DFT results

ZrF$_4$ in its bulk form in C2/c, etch reaction ZrF4(s) + 3 iPrOH(g) → ZrF(OiPr)3(g) + 3 HF(g) by rev-vdW-DF2//r²SCAN+rVV10 (remark: only r2SCAN+rVV10 has a lab check's verdict) -> overall reaction energy per atom removed 3.06 eV
amorphous AlF3, reaction Al* + 3 F* + 3 Zn(C2H5)2(g) → Al vacancy + Al(C2H5)3(g) + 3 ZnF(C2H5)(g) at a top Al atom (originally bonded to 5 F), 1.39 nm² cell by ωB97M-V//r²SCAN+rVV10 (remark: r2SCAN+rVV10 missed its lab check on which materials etch; one site of one small amorphous model) -> overall reaction energy per atom removed 6.49 eV
fluorinated (0001)-oriented alpha-phase Al$_2$O$_3$, fluorine areal density 15.3×10¹⁴ cm⁻², reaction Al* + 3 F* + 2 SiCl4(g) → Al vacancy + AlFCl2(g) + 2 SiFCl3(g) at a top Al atom (originally bonded to 3 O and 3 F), 1.37 nm² surface cell by HSE06-D3(BJ)//r²SCAN+rVV10 (remark: r2SCAN+rVV10 missed its lab check on which materials etch) -> overall reaction energy per atom removed 4.05 eV
bulk HfF4 in C2/c, etch reaction HfF4(s) + pyridine(g) → HfF4(py)(g) (py = pyridine) by rev-vdW-DF2//r²SCAN+rVV10 (remark: only r2SCAN+rVV10 has a lab check's verdict) -> overall reaction energy per atom removed 0.92 eV
HfF$_4$(100), reaction Hf* + 4 F* + 2 Zn(C2H5)2(g) → Hf vacancy + HfF2(C2H5)2(g) + 2 ZnF(C2H5)(g) at a top Hf atom (originally bonded to 6 F), 1.52 nm² surface cell by RPBE//r²SCAN+rVV10 (remark: r2SCAN+rVV10 missed its lab check on which materials etch) -> overall reaction energy per atom removed 3.07 eV
amorphous GaF$_3$, reaction Ga* + 3 F* + 2 Hacac(g) → Ga vacancy + GaF(acac)2(g) + 2 HF(g) at a top Ga atom (originally bonded to 5 F), 1.39 nm² surface cell by ωB97M-V//r²SCAN+rVV10 (remark: r2SCAN+rVV10 missed its lab check on which materials etch; one site of one small amorphous model) -> overall reaction energy per atom removed 1.80 eV